First-principles data

the product complex of the gas-phase reaction Hf(MeCp)2(CH3)2 + Si(NH2)4 → Hf(MeCp)(CH3)2(NH2) + Si(NH2)3(cyclo[C(CH3)CHCHCHCH]) (singlet; second reactant: a molecular model of an amino group; surface modeled: silicon nitride) was studied in ωB97X-D3(BJ), where its Hf-C distance (bond that the reaction breaks) equals 4.41 Å, its Hf-C Mayer bond order (bond that the reaction breaks) equals 0.00, its Si-N distance (bond that the reaction breaks) equals 1.98 Å, its Si-N Mayer bond order (bond that the reaction breaks) equals 0.76, its Hf-N distance (bond that the reaction forms) equals 2.30 Å and its Hf-N Mayer bond order (bond that the reaction forms) equals 0.56.
Within r2SCAN on HSE06 geometries, K on Ga's site in beta-Ga2O3 in C2/m (charge +1, spin 3/2, on the Ga site with 4 O at a mean 1.84 Å, about C1 symmetry, nucleus: Ga with 6 O at 1.88 to 2.11 Å, 5.07 Å from the atom with the most spin) (remark: a lower, rearranged state exists; the isotropic part lacks core polarization; in a test radical the isotropic part was over 25% off the all-electron value) is found to have an isotropic ⁶⁹Ga hyperfine coupling a of -29.2 MHz and an axial ⁶⁹Ga hyperfine coupling b (A∥ = a + 2b) of -0.45 MHz.
the gas-phase formation of Ni(SiCl3)Cl and HCl from NiCl2 and SiHCl3 by silylation was studied in transition-state theory with Eckart tunneling on PW6B95-D3(BJ)//ωB97X-D3(BJ) (ωB97X-V for some structures) (remark: not checked against measurements; needs a change of spin, so may be far slower; another path, which needs no crossing of spins, may set the rate), where its log10 of the rate constant in cm³ molecule⁻¹ s⁻¹ (100 °C, singlet path, high-pressure limit) equals -26.2, its log10 of the rate constant in cm³ molecule⁻¹ s⁻¹ (200 °C, singlet path, high-pressure limit) equals -23.5, its log10 of the rate constant in cm³ molecule⁻¹ s⁻¹ (300 °C, singlet path, high-pressure limit) equals -21.7 and its log10 of the rate constant in cm³ molecule⁻¹ s⁻¹ (400 °C, singlet path, high-pressure limit) equals -20.5.
Within ωB97M-V//ωB97X-D3(BJ), the gas-phase ligand exchange Ti(N(CH3)2)3Cp + AlH3 → TiH(N(CH3)2)3 + AlH2Cp (remark: not checked against measurements) is found to have a transition-state enthalpy at 298 K (relative to the separated reactants, singlet path, step 1 of 2) of 10.4 kJ/mol.
A Ga atom (bonded to 4 O and 1 H; to 4 O without the defect; 1.83 Å from the defect) at an O vacancy with one H 2.6 Å away (charge -1; as H on metal; the missing O was bonded to 1 Ga and 3 Zn; the metals nearest to the vacant site are Ga at 1.5 Å, Zn at 1.7 Å, Zn at 1.8 Å, Zn at 3.0 Å and Ga at 3.3 Å) in amorphous In-Ga-Zn-O (In:Ga:Zn = 1:3:2) was studied in r2SCAN meta-GGA (remark: such values missed their lab check; a learned potential made the glass; metals trap two of the electrons, and in HSE06 such forms are almost never as stable as charge +1), where its quadrupole coupling C_Q of ⁷¹Ga equals -32.2 MHz and its field-gradient asymmetry η equals 0.33.
The band of the Si-H stretch of SiH bonded to three Si (2 modes per cell) beside the reacting site before the step Ga(CH3)3(g) → Ga(CH3)2* + CH3* (at two bonded surface atoms (bare Si and bare Si)) on otherwise H-terminated Si(110) (cell area 1.3 nm²) was studied in DFT (PBEsol), where its mean length of the stretching bonds equals 1.508 Å.
N on O's site next to a vacancy of O in HfSiO4 in I41/amd (in its lowest form at each charge) was studied in r2SCAN meta-GGA (remark: its two charges lie on unlike sites or axes; not checked against measurements), where its transition level above valence band (+1/-1) equals 2.88 eV, its pressure coefficient of the transition level's height above the valence band (+1/-1) equals -9 meV/GPa and its pressure coefficient of the transition level's depth below the conduction band (+1/-1) equals 34 meV/GPa.
Within r2SCAN meta-GGA, a Ga atom (bonded to 4 O; 3.34 Å from the defect) at an O vacancy (charge +2; the missing O was bonded to 2 In and 1 Ga; nearest metals In at 1.4 Å, In at 2.5 Å, Zn at 2.9 Å, Ga at 3.0 Å and Zn at 3.3 Å) in amorphous In-Ga-Zn-O (In:Ga:Zn = 5:1:3) (remark: such values missed their lab check; a learned potential made the glass; includes a lasting rearrangement of the glass; the sign means little, as η is near 1) is found to have a quadrupole coupling C_Q of ⁷¹Ga of -17.3 MHz and a field-gradient asymmetry η of 0.91.
Within rev-vdW-DF2, the reaction Ir(C2H4)2(acac)* → Ir(C2H4)(acac)* + C2H4* on Ir(211) precovered with 7.7 NH per nm² (1.82 nm² cell, acac: acetylacetonate) (remark: this method missed its lab check on clean surfaces' barriers; the barrier may be far too high, as the path may not begin at the reactant's lowest pose; it binds differently on the clean surface; the clean surface's value is doubtful) is found to have an energy of the transition state less that on the clean surface, both relative to the gas of 2.23 eV.
An O atom (of a hydroxyl; neighbours Zn at 1.99 Å (which has 4 O), Zn at 2.13 Å (4 O), Zn at 2.16 Å (5 O); H at 0.987 Å; 0.99 Å from the defect) at interstitial H (charge +1; as a hydroxyl; nearest metals Zn at 2.3 Å, Zn at 2.5 Å, Zn at 2.5 Å, Zn at 2.6 Å and Ga at 2.8 Å) in amorphous In-Ga-Zn-O (In:Ga:Zn = 2:1:3) was studied in LAK on r2SCAN geometries (remark: such values missed their lab check; a learned potential made the glass), where its quadrupole coupling C_Q of ¹⁷O equals -4.92 MHz and its field-gradient asymmetry η equals 0.49.
Within r2SCAN meta-GGA, an O atom (bonded to 3 In and 1 Ga; 3.70 Å from the defect) at interstitial H (charge -1; as H on metal; nearest metals In at 1.8 Å, Ga at 2.5 Å, Ga at 2.8 Å, Ga at 2.9 Å and Ga at 3.0 Å) in amorphous In-Ga mixed oxide with a molar In-to-Ga ratio of 2:1 (remark: not checked against measurements; a learned potential made the glass; usually not the lowest form at this charge; includes a lasting rearrangement of the glass; without the cell's charged background, about 0.2 eV higher per unit of positive charge; with the core hole its sign may differ) is found to have an initial-state O 1s binding-energy shift (relative to its element's mean in the defect-free film) of 0.22 eV and an initial-state O 1s binding-energy shift (relative to the same atom without the defect) of -0.10 eV.
anatase-type TiO2 with Ti-site co-doping by 1 Ga and 1 Sb per 16 formula units (lowest-energy configuration found, zero stress) was studied in DFT (PBEsol) (remark: the same calculation in r2SCAN+rVV10 missed its lab check; these methods wrongly put other TiO2 phases below rutile), where its energy relative to the rutile phase equals -23.5 meV per formula unit.
A Zn atom (in C2H5Zn; bonded to C, and to As of the surface) of the adsorbed product of the step ZnEt2 → ZnEt* + Et* on bare InAs(110) (coverage 0.64 per nm²) was studied in PBEsol ΔSCF on r2SCAN+rVV10 geometries (remark: its lab check passed, but had no case like this; its calibration, in a metal, may not carry over; the product may have lower forms), where its core-level Zn 2p3/2 binding energy (from the vacuum level of the adsorbate-free surface, calibrated to one measured line) equals 1027.10 eV.
H interstitial in the interfacial region of amorphous Al2O3 on the (-201) surface of β-Ga2O3 (4.7 Å from interface 1 in a-Al2O3, bonded to 1 O for q = +1 and to 2 Al for q = -1) was studied in HISS (remark: one site in one model; one charge is only metastable; its depth differs with its charge; the same calculation in HSE06 missed its lab check), where its transition level above valence band of β-Ga2O3 (+1/0) equals 7.52 eV and its transition level above valence band of β-Ga2O3 (+1/-1) equals 5.80 eV.
Within PBEsol (partly with r2SCAN force constants) + T-matrix and Boltzmann transport, As_Zn in zinc-blende ZnSe in F-43m, no. 216 (defect charge +1, carrier-phonon scattering not included) (remark: the same calculation in r2SCAN missed its lab check on dopants that give free carriers; the defect's scattering is probably a little low; from a small supercell, whose images affect the defect strongly) is found to have a threshold defect concentration (lowering the lattice thermal conductivity at 300 K by 10%) of 1e+19 cm⁻³ and a threshold defect concentration (lowering the lattice thermal conductivity at 300 K by 50%) of 2e+20 cm⁻³.
Within r2SCAN ΔSCF, H_i–Ge_Y in cubic Y2O3 (charge +2, on the Y site with 6 O at 2.25 to 2.33 Å, atom: Y with 6 O at 2.22 to 2.42 Å and 1 H at 2.33 Å, 2.3 Å from the defect) (remark: such values missed their lab check, which had only other elements) is found to have a core-level Y 3d binding-energy shift (relative to the same site in the perfect crystal) of 0.71 eV, a core-level Y 3d binding-energy shift (relative to the mean over Y's sites in the perfect crystal) of 0.69 eV, an initial-state part of the Y 3d shift (relative to the same site in the perfect crystal) of 0.72 eV and a final-state (screening) part of the Y 3d shift (relative to the same site in the perfect crystal) of -0.01 eV.
Within r2SCAN ΔSCF on HSE06 geometries, an O atom (bonded to 2 Si at 1.61 to 1.66 Å with an angle of 122°; 4.2 Å from the defect's centre; 1.6 Å into the amorphous SiO2 from the interface) at an O vacancy (charge +2; 0.4 Å into the orthorhombic Hf0.5Zr0.5O2 from the interface) in a stack of o-phase Hf0.5Zr0.5O2(100) on an amorphous SiO2 layer (remark: atoms' shifts narrowly missed their lab check; one small model of the interface; the alloy is an ordered stand-in; includes this model's interface dipole) is found to have a core-level O 1s binding-energy shift (relative to the mean line inside the orthorhombic Hf0.5Zr0.5O2 without the defect) of 2.37 eV.
the reaction SiH4* + F* → SiH3* + HF* on Si-terminated C54-TiSi2(111) precovered with 15.4 F per nm² (1.36 nm² cell) was studied in harmonic transition-state theory on optB88-vdW//rev-vdW-DF2 (remark: the same calculation in rev-vdW-DF2 missed its lab check on clean surfaces' barriers; the surface itself rearranges; the layer rearranges into a lower form than its reference; the layer has a lower arrangement that the search missed; may include a further rebuilding of the surface; the products may have a lower form, or attract; a lower path may have been missed; may be too fast, as any rise to the separated fragments isn't counted), where its log10 of the backward rate constant in s⁻¹ (300 °C, per site at unit coverages) equals 12.5.
The band of the O-H stretch of weakly hydrogen-bonded OH bonded to Ru and Si (one mode per cell) at the reacting site after the step O-H* + Ru(EtCp)(dmpd) → O-Ru(dmpd)* + EtCpH (dmpd = 2,4-dimethylpentadienyl) on α-cristobalite SiO2(101) with 4.9 single silanols per nm² (1.6 nm² cell) was studied in r2SCAN+rVV10 (remark: such values missed their lab check in r2SCAN+rVV10; the product may have lower forms), where its harmonic wavenumber equals 3630 cm-1 and its harmonic wavenumber with D in place of H equals 2645 cm-1.
Within rev-vdW-DF2//r2SCAN+rVV10, the reaction ZrH3* + F* + SiH4(g) → ZrH4* + SiH3F(g) at a top Zr atom (originally bonded to 6 F) on ZrF4 (β polymorph), (-111) surface (1.80 nm² surface cell) (remark: not checked against measurements) is found to have a reaction energy of the ligand's uptake of 0.28 eV.
Within r2SCAN+rVV10, a free-standing (100) slab of tetragonal (P42/nmc) Hf0.5Zr0.5O2 with 8 cation layers (Miller indices referred to a 3.6 × 3.6 × 5.2 Å cell, alternating Hf and Zr planes, 1 HCl adsorbed per 37 Å² cell on each surface) (remark: not checked against measurements) is found to have an effective coordination number in cation layer 1 (counted from the surface, mean of both faces) of 5.9, an effective coordination number in cation layer 2 (counted from the surface, mean of both faces) of 7.0, an effective coordination number in cation layer 3 (counted from the surface, mean of both faces) of 6.5 and an effective coordination number in cation layer 4 (counted from the surface, mean of both faces) of 6.7.
Within r2SCAN+rVV10, the etch step (*Ge)(*GeH)2GeH + N2O(g) → (*Ge)(*GeH)GeH-O-*GeH + N2(g) (N2O inserting O into the Ge-Ge chain bond) on H-terminated Ge(110) (one H per surface Ge atom) (1.36 nm² surface cell) is found to have a zero-point correction to the adsorption energy before reaction of 0.01 eV and a zero-point correction to the reaction energy (from the separated reactants to the separated products) of -0.05 eV.
Zr_Al–Zn_Al in wurtzite AlN (charge -1, spin 1/2, about Cs symmetry, nucleus: Zn with 4 N at 1.99 to 2.06 Å, part of the defect, 2.87 Å from the atom with the most spin) was studied in DD-PBE0 on HSE06 geometries (remark: the isotropic part lacks core polarization), where its isotropic ⁶⁷Zn hyperfine coupling a equals -1.22 MHz and its axial ⁶⁷Zn hyperfine coupling b (A∥ = a + 2b) equals -0.82 MHz.
Within TASK on r2SCAN+rVV10 geometries, a shorted capacitor of polar (Pca21) Hf0.5Zr0.5O2 (001) between O-ended RuO2(100) electrodes (8 cation planes thick, ordered alloy, rutile RuO2 strained to fit the film, abrupt single-domain model, polarization counted from cubic fluorite, with 1/2 N added for each outermost cation at its top interface, polarized away from the top interface) (remark: the same calculation in HSE06 missed its lab check; sensitive to spin) is found to have an electron barrier (interface that the polarization points away from) of 3.94 eV, an electron barrier (interface that the polarization points toward) of 2.49 eV, a hole barrier (interface that the polarization points away from) of 1.37 eV and a hole barrier (interface that the polarization points toward) of 2.83 eV.